Crystal  Space group  Functional  Result  expt.
MnFeF5  C2/c  r2SCAN+U  density 3.71 g/cm³; energy above competing phases 17 meV/atom  -
Fe1 La1 O3 Sr1  R-3m  r2SCAN+U  density 5.14 g/cm³  -
Ag1 Fe1 K1 Te2  I-4m2  r2SCAN meta-GGA  density 5.18 g/cm³; energy above competing phases 80 meV/atom; cohesive energy 3.03 eV/atom  -
Ag7 O8  Fm-3m  r2SCAN meta-GGA  density 6.10 g/cm³; cohesive energy 2.95 eV/atom; states at Fermi level 0.498 per eV per atom  -
Mg4 Ni1 O5  I4/m  r2SCAN+U  density 4.23 g/cm³; energy above competing phases 3 meV/atom  -
Cr7 O24 V5  P1  r2SCAN+U  density 4.72 g/cm³  -
Ag1 Ca5 Li2  I4/mcm  GGA-PBE  density 2.06 g/cm³; energy above competing phases 45 meV/atom; cohesive energy 1.97 eV/atom; states at Fermi level 0.88 per eV per atom  -
Ge2 Ni1 O6 Pt1  Cmmm  r2SCAN+U  density 7.98 g/cm³; states at Fermi level 0.132 per eV per atom  -
ZrNI  R-3m  rev-vdW-DF2  density 6.11 g/cm³; energy above competing phases -115 meV/atom  ZrNI (FeOCl type, Pmmn): density 5.31 g/cm³ (X-ray density, X-ray powder diffraction)
Mn1 Si1 Zr1  Pnma  r2SCAN meta-GGA  density 5.94 g/cm³; energy above competing phases -78 meV/atom; cohesive energy 5.30 eV/atom; states at Fermi level 0.24 per eV per atom  -
Ca1 Rb1 Sb1  P63/mmc  r2SCAN+rVV10  density 4.12 g/cm³; energy above competing phases 118 meV/atom; cohesive energy 2.82 eV/atom  -
Eu2 Pb1  Pnma  r2SCAN meta-GGA  density 8.29 g/cm³; energy above competing phases -61 meV/atom; cohesive energy 3.08 eV/atom; states at Fermi level 0.12 per eV per atom  -